Calculated properties

formula & space group & system & functional & remark & result \\
\hline
cubic diamond (C) & - & (B$_{C}$ + Be$_{C}$) complex, ground-state configuration in each charge state & hybrid DFT (HSE06) & the pair may not be bound & double acceptor level (−/2−) above E$_{v}$ 3.47 eV; pressure coefficient of the (-1/-2) transition level relative to the valence band maximum 0 meV/GPa; d(E$_{C}$ − E$_{T}$)/dp, -1/-2 level 5 meV/GPa \\
diffusion of C toward the bulk at the Al/Ru-terminated RuAl(110) surface & - & 1.3 C nm⁻², initial state: lowest-energy site ≤ 2.15 Å deep, final state: lowest-energy site 2.15–4.3 Å deep & BEEF-vdW + harmonic transition-state theory on rescaled rev-vdW-DF2 geometries and vibrations & not checked against measurements & log10 k (k in s⁻¹) at 200 °C -3.0; log10 k (k in s⁻¹) at 300 °C -0.2; log10 k (k in s⁻¹) at 400 °C 1.8 \\
the aqueous oxidation of the Si-P bond of Si(OH)3-PH2 (a cluster model of phosphorus-doped silicon) by HO2⁻ & - & 3 further explicit waters, etchant at 1 mol/L, multistep oxidation & r2SCAN-D4/SMD//B3LYP-D4 & this method missed its lab check & effective activation Gibbs energy at 25 °C (maximum rise above the lowest preceding minimum, reactants included) 42.3 kJ mol⁻¹; lg(k/s⁻¹) per bond from Eyring theory at 25 °C and c(etchant) = 1 mol/L 5.4 \\
Si(001) with an overlayer of Si$_{3}$N$_{4}$ & - & N atom (bonded to 1 H at 1.02 Å and 2 Si at 1.71 to 1.76 Å; 3.2 Å from the defect's centre; 0.2 Å into the amorphous Si3N4 from the interface) at interstitial H (charge +1; 0.9 Å into the amorphous Si3N4 from the interface) in a stack & HSE06 ΔSCF & atoms' shifts narrowly missed their lab check; one small model of the interface; a bond of the stack has broken & N 1s binding energy shift with respect to the same atom without the defect 2.49 eV \\
t-HfO$_{2}$ & - & Ag$_{Hf}$ & hybrid DFT (HSE06) & - & shortest Ag–O separation, defect charge -4 2.38 Å; silver displacement from the lattice site in the -4 charge state 0.01 Å \\
a-HfO$_{2}$ on a-SiO$_{2}$ & - & Hf atom (bonded to 5 O at 1.95 to 2.12 Å; 4.5 Å from the defect's centre; 1.3 Å into the amorphous HfO2 from the interface) at an O vacancy with added H (charge +3; 0.9 Å into the amorphous HfO2 from the interface) in a stack & hybrid DFT (HSE06) & one small model of the interface; includes a wider rearrangement of the stack; atoms move off their sites; the passivant doesn't stay bonded at the defect & ground-state IAO charge of Hf 1.59 e \\
rearranged form of bare β-Si3N4(0001) & - & one impact of a neutral 25 eV O atom, incident along the normal, aimed at a point 0.1 Å from the highest Si atom, on a line that passes 0.10 Å from Si 0.6 Å below the top and 1.66 Å from N at the top, slab at 0 K & DFT (r2SCAN) & not checked against measurements; one trajectory, not a mean & E$_{final}$ − E$_{initial}$ (relaxed slab + outgoing species at rest vs. untouched slab + free projectile) 3.57 eV \\
Si$_{40}$O$_{40}$N$_{18}$C$_{10}$H$_{14}$ model of amorphous SiOCN with 11 at.% hydrogen & - & reaction Si-N + CH3OH → Si-OCH3 + H-N of one molecule with one Si-N bond, local environment of one typical 1.78 Å bond: 1 O, 2 N and 1 C around the attacked Si, 3 Si around the departing N, with angles of 109° and 126° to the bond at the latter & r2SCAN on r2SCAN+rVV10 geometries & barely checked against measurements; the glass is a bond-switching model; probably about 0.2 eV too low, to judge by coupled cluster on molecules; the attacked bond doesn't fully break; a higher saddle may lie on the way & energy of the activated complex relative to the free gas and the bare glass 2.48 eV; E$_{TS}$ − E(lowest state of the molecule beside the bond) 2.31 eV \\
the reaction Cu(hfac)2* → Cu(hfac)* + hfac* on Al/Cu-terminated η2-CuAl(001) (axes b < c < a) & - & hfac: hexafluoroacetylacetonate & harmonic transition-state theory on RPBE//rev-vdW-DF2 & it probably has a faster way to split; an earlier saddle may be higher & log₁₀ of the forward rate constant k$_{f}$ (s⁻¹) at 200 °C 11.5; log₁₀ of the forward rate constant k$_{f}$ (s⁻¹) at 300 °C 11.7; log₁₀ of the forward rate constant k$_{f}$ (s⁻¹) at 400 °C 11.8; lg(k$_{rev}$/s⁻¹) at 300 °C, site-normalised, unit coverages 1.4; common logarithm of the reaction probability per molecule striking the surface from the gas at 300 °C 0.0 \\
CuZn & Pm-3m & tensile loading in the [100] direction, uniaxial stress state & DFT (PBEsol) & not checked against measurements; so low a stress is rough, and there may be a later peak & engineering tensile strain at peak stress 3.8 % \\
initially bare monoclinic WO3(001), after adsorbing 1.8 HCl per nm² & - & removal of one surface atom as H2O(g), 1.08 nm² cell & rev-vdW-DF2//r2SCAN+rVV10 & not checked against measurements; an upper bound & ΔE$_{rem}$ (minimum over sites found, any ligands supplied by the surface) 1.23 eV \\
the reaction CCF2* → CCF* + F* on Ir(100) & - & - & r2SCAN+rVV10//rev-vdW-DF2 & not checked against measurements & reaction energy relative to isolated adsorbed species, without coadsorbate interactions -0.36 eV \\
pristine copper (111) substrate & - & surface Cu atom (bonded to 9 Cu, and to N of the adsorbate; level with the adsorbate-free surface's top heavy atom) beside intact adsorbed Co(CO)3(NO), 1.14 nm⁻² coverage & RPBE ΔSCF on r2SCAN+rVV10 geometries & its lab check passed, but had no case like this & E$_{B}$(Cu 2p3/2) (E$_{F}$ = 0, calibrated to one experimental line) 932.68 eV; XPS chemical shift of Cu 2p3/2 from the substrate component -0.13 eV \\
first transition state in the aqueous cleavage of the Si-O bond of Si(OH)2-O in the ring Si(OH)2O(SiH2O)4 (a cluster model of SiO2) by OH⁻ with N(CH3)4⁺ & - & 3 further explicit waters, etchant at 1 mol/L, its parts already together, associative path; at this point: Si-O forms and H transfer & ωB97M-V/SMD//B3LYP-D4 & - & Wiberg bond index of the Si–O bond to the leaving group 0.63; IAO net charge q(Si) of the central atom 1.89 e; leaving-oxygen IAO charge -1.02 e; Wiberg bond index of the forming Si–O bond 0.19 \\
CaF$_{2}$ & Fm-3m & S$_{i}$, at the energy minimum of the migration path & DD-r2SCAN & a rival form or path lies close; not checked against measurements & algebraically smallest eigenvalue of P$_{ij}$, the elastic dipole tensor, in the +2 charge state with E$_{F}$ at the valence-band edge (positive if the crystal expands) 16.2 eV; elastic dipole tensor, middle principal component, q = +2, E$_{F}$ at VBM, positive if the defect expands the lattice 16.3 eV; P$_{1}$ in the +2 charge state for E$_{F}$ = E$_{v}$ (elastic dipole principal values ordered P$_{1}$ ≥ P$_{2}$ ≥ P$_{3}$, positive for dilatation of the crystal) 17.5 eV \\
non-crystalline Zr$_{2}$Al$_{2}$O$_{7}$ & - & reaction Al-O + H2 → Al-H + H-O of one molecule with one Al-O bond, reaction at Al in 4-fold O coordination, cleaving a representative 1.73 Å bond to O that is linked to 2 Al and 1 Zr at 117° and 130° to the cleaved bond & r2SCAN+rVV10 & a learned potential made the glass; other bonds change too; rough, as the saddle's unstable mode wasn't resolved; the attacked bond doesn't fully break & zero-point energy correction to the transition-state energy relative to the free gas and the empty glass 0.19 eV \\
a-GaZnO (Ga:Zn = 1:5) & - & O atom (bonded to 4 Zn; 3.12 Å from the defect) at an O vacancy holding two H (charge 0; as two H on metals; the missing O was bonded to 4 Zn; nearest metals Zn at 2.0 Å, Zn at 2.1 Å, Zn at 2.4 Å, Zn at 2.8 Å and Zn at 2.9 Å) & DFT (r2SCAN) & not checked against measurements; a learned potential made the glass; includes a lasting rearrangement of the glass; with the core hole its sign may differ & initial-state chemical shift of the O 1s binding energy from its mean in the defect-free film 0.51 eV; initial-state ΔBE(O 1s) vs. the same atom without the defect -0.03 eV \\
α-cristobalite SiO2(101) with 4.9 single silanols per nm² & - & band of the wag of SiH2 bonded to N and O (mixed with the C-C stretch of CH3 bonded to C; one mode per cell) at the reacting site after the step O-SiMe3* + SiH2(NEt2)2 → O-SiH2(NEt2)* + SiMe3(NEt2) (earlier: SiMe3(NMe2) binds at O-H and loses NMe2 as HNMe2), 1.6 nm² cell & DFT (PBEsol) & not checked against measurements; the product may have lower forms; rough, from few k-points & absolute IR intensity A per cell (E ∥ surface, both directions summed) 18 km/mol \\
zinc blende GaP & - & (Zn$_{Ga}$ + H$_{i}$) complex, charge 0, atom: P with 1 H at 1.41 Å and 3 Ga at 2.36 Å, 1.4 Å from the defect & PBEsol ΔSCF on r2SCAN geometries & such values missed their lab check, which had only other elements; one k-point can split like atoms by about 0.3 eV & P 2p XPS chemical shift relative to the defect-free host 0.53 eV \\
amorphous InGaZnO4 with 6.9 OH per nm² & - & N atom (in C4H13N2OSn; bonded to 2 C and Sn, and to Ga of the surface) of the adsorbed product of the step O-Sn(NMe2)3* + H2O → O-Sn(NMe2)2(OH)* + HNMe2 (earlier: Sn(NMe2)4 binds at O-H and loses NMe2 as HNMe2), coverage 0.86 per nm² & PBEsol ΔSCF on r2SCAN+rVV10 geometries & not checked against measurements; one small patch, and a learned potential made the glass; the surface is metastable, as it has a lower form; the product may have lower forms & N 1s core-level shift relative to N bonded to 2 C and Sn in gas-phase Sn(NMe2)4 -0.03 eV \\
polar orthorhombic (Pca21) Hf0.5Zr0.5O2 with Gd on 12.5% of the cation sites and compensating vacancies on 3.12% of the O sites & - & clamped to the polar phase's (111) plane at +2% biaxial strain, in its own lowest orientation, one quasi-random Hf14Zr14Gd4O62 cell & DFT (r2SCAN) & not checked against measurements; the best-oriented polar phase is strongly distorted & pseudocubic lattice parameter, shortest axis 5.147 Å; intermediate-length cell edge in the pseudocubic setting 5.174 Å; longest pseudocubic axis 5.311 Å \\
an extra Y atom in amorphous HfO2 & - & Fermi level at mid-gap & PBEsol on r2SCAN geometries & not checked against measurements; a learned potential made the glass & q of the most stable charge state 3 e \\
first transition state in the aqueous cleavage of the Si-B bond of Si(OH)3-BH3⁻ (a cluster model of boron-doped silicon) by F⁻ & - & 3 further explicit waters, etchant at 1 mol/L, dissociative path; at this point: H transfer & ωB97M-V/SMD//B3LYP-D4 & continuum solvation is poor at so high a charge & Wiberg bond index of the Si–B bond to the leaving group 0.84; IAO net charge q(Si) of the central atom 1.62 e; leaving-boron IAO charge -0.69 e \\
HfO$_{2}$/SiO$_{2}$ on s-Si$_{0.5}$Ge$_{0.5}$(001) (pseudomorphic to Si) & - & added O atom (bonded to 1 H at 0.96 Å and 1 Si at 1.64 Å with an angle of 118°; 0.3 Å into the amorphous SiO2 from the Si0.5Ge0.5/SiO2 interface at the channel's upper face) at a Si dangling bond (backed by one Ge, one O and one Si) with added OH (charge 0; 0.2 Å into the amorphous SiO2 from the Si0.5Ge0.5/SiO2 interface at the channel's upper face) in a stack & hybrid DFT (HSE06) & one small model of the interface; the alloy is an ordered stand-in & ground-state IAO charge of O -0.82 e \\
gaseous SiI2(CH3)(N(CH3)2) & - & - & ωB97X-D3(BJ) & - & net dipole moment 2.74 D \\
tetragonal (P42/nmc) phase of ZrO$_{2}$ with cation-site Sc on 3.12% of cation sites and anion-site Cl on 1.56% of anion sites & - & 0 GPa, Zr$_{31}$ScO$_{63}$Cl quasirandom supercell, single configuration & HSE06 on r2SCAN+rVV10 geometries & not checked against measurements & highest occupied state relative to that of the ferroelectric Pca2_1 phase (anion alignment) 0.02 eV; E$_{CBM}$ − E$_{CBM}$(polar Pca21 phase), aligned at the anions 0.10 eV \\
HfCp(NMe2)3 adsorbed on bare CoSi2(111), ending in a Si-Co-Si trilayer & - & 0.91 intact molecules per nm² & r2SCAN+rVV10 & partly dissociated, with a bond stretched by over 18% & surface deformation energy 0.23 eV; adsorbate-slab interaction energy, excluding deformation energies -7.03 eV \\
Au on Ti's site in amorphous Ti35Al15N50 & - & mean over sites & DFT (r2SCAN) & not checked against measurements; a learned potential made the glass; sites were chosen for an easy hop of the host's atom & barrier to jump into a neighbouring Ti vacancy 0.71 eV \\
a-InZnO (In:Zn = 1:1) & - & Zn atom (bonded to 4 O; 3.30 Å from the defect) at interstitial H (charge -1; as H on metal; nearest metals Zn at 1.6 Å, In at 1.9 Å, Zn at 2.2 Å, In at 3.2 Å and In at 3.2 Å) & LAK on r2SCAN geometries & such values missed their lab check; a learned potential made the glass; usually not the lowest form at this charge & electric quadrupole interaction constant C_Q(⁶⁷Zn) 7.8 MHz \\
the reaction SiH4* → SiH3* + H* on Si/Ti-terminated Ti5Si3(0001) & - & - & r2SCAN+rVV10//rev-vdW-DF2 & the same calculation in rev-vdW-DF2 missed its lab check; run without spin, with rev-vdW-DF2's change with spin added; the program warned about an electronic state; it probably has a faster way to split & forward barrier E$_{a}$,fwd, referenced to the adsorbed reactant 0.48 eV; TS energy vs. gas-phase reactant -2.09 eV \\
initially bare α-Al2O3(1-102), after replacing 6.6 O per nm² by 2 Cl each & - & 1.22 nm² cell & HSE06//r2SCAN+rVV10 & a rebuilt layer, which a real surface needn't reach & valence band maximum of the slab's upper half relative to vacuum -8.88 eV; E$_{LUMO}$ − E$_{vac}$ for the upper half of the slab -2.72 eV \\
interstitial oxygen near the interfaces of SiO$_{2}$ on the polar basal faces of 4H-SiC & - & 0.4 Å into the amorphous SiO2 from interface 2, the C face, (000-1), of 4H-SiC against SiO2, bonded to 1 C + 1 Si at charge +1, bonded to 3 Si at charge -2 & DFT (r2SCAN) & one site in one model; a metastable level in HSE06; the same calculation in HSE06 missed its lab check & trap energy E$_{T}$ − E$_{V}$ for the -1/-2 transition, with E$_{V}$ of 4H-SiC 2.38 eV \\